1. β-gallium oxide, Ag_{Ga} defect, on the 4i site with 6 O neighbours at a mean 2.00 Å: DFT-r2SCAN (remark: this charge state isn't settled) nearest-neighbor Ag-O distance (charge state -1) 2.07 angstrom, displacement of Ag from the lattice site in charge state -1 0.04 angstrom, nearest-neighbor Ag-O distance (charge state -2) 2.21 angstrom, displacement of Ag from the lattice site in charge state -2 0.41 angstrom
2. hexagonal lanthanum oxide [P-3m1], Ag_{i} defect: DFT-HSE06 nearest-neighbor Ag-O distance (charge state +3) 2.26 angstrom, nearest-neighbor Ag-O distance (charge state +2) 2.24 angstrom, nearest-neighbor Ag-O distance (charge state +1) 2.43 angstrom, nearest-neighbor Ag-O distance (charge state -1) 2.53 angstrom
3. rutile (titanium dioxide), Ag_{i} defect: DFT-HSE06 (remark: the guest may have taken a host atom's site) nearest-neighbor Ag-O distance (charge state +2) 1.98 angstrom
4. Zn2SnO4 [P4122], Ag on Sn's site: DD-RSH-CAM nearest-neighbor Ag-O distance (charge state +1) 1.96 angstrom, displacement of Ag from the lattice site in charge state +1 0.05 angstrom, nearest-neighbor Ag-O distance (charge state 0) 1.98 angstrom, displacement of Ag from the lattice site in charge state 0 0.03 angstrom, nearest-neighbor Ag-O distance (charge state -1) 2.11 angstrom, displacement of Ag from the lattice site in charge state -1 0.00 angstrom
5. rhombohedral indium gallium zinc oxide [R3m], Ag_{In} defect: DFT-r2SCAN nearest-neighbor Ag-O distance (charge state -1) 2.20 angstrom, displacement of Ag from the lattice site in charge state -1 0.03 angstrom, nearest-neighbor Ag-O distance (charge state -2) 2.39 angstrom, displacement of Ag from the lattice site in charge state -2 0.18 angstrom
6. cubic yttrium oxide [Ia-3], Ag_{i} defect: DFT-r2SCAN nearest-neighbor Ag-O distance (charge state +3) 2.23 angstrom, nearest-neighbor Ag-O distance (charge state +1) 2.37 angstrom
7. zinc oxide, Ag_{Zn} defect: DFT-r2SCAN (remark: this charge state isn't settled) nearest-neighbor Ag-O distance (charge state +1) 2.16 angstrom, displacement of Ag from the lattice site in charge state +1 0.03 angstrom
8. tetragonal zirconia, Ag_{i} defect: DD-RSH-CAM nearest-neighbor Ag-O distance (charge state +4) 2.06 angstrom, nearest-neighbor Ag-O distance (charge state +3) 1.95 angstrom, nearest-neighbor Ag-O distance (charge state +1) 2.26 angstrom, nearest-neighbor Ag-O distance (charge state -1) 2.29 angstrom
9. cubic cuprous oxide [Pn-3m], Ag_{Cu} defect: DD-RSH-CAM nearest-neighbor Ag-O distance (charge state 0) 2.11 angstrom, displacement of Ag from the lattice site in charge state 0 0.00 angstrom
10. romarchite (tin monoxide), Ag_{Sn} defect: DFT-HSE06 nearest-neighbor Ag-O distance (charge state -1) 2.51 angstrom, displacement of Ag from the lattice site in charge state -1 0.35 angstrom